At the PBEsol on HSE06 geometries level, Ag on Si's site in 3C-SiC (F-43m) (3C polytype, charge -1, spin 1, about C3v symmetry, nucleus: C with 3 Si at 1.82 to 1.84 Å and 1 Ag at 2.15 Å, with the most spin, mean of 3 alike) shows a ¹³C isotropic hyperfine parameter a$_{iso}$ of 13.2 MHz, a dipolar ¹³C hyperfine coupling constant T (A∥ = a$_{iso}$ + 2T) of 14.0 MHz and a spin-up minus spin-down electron count in the atom's Voronoi cell of 0.318 electrons.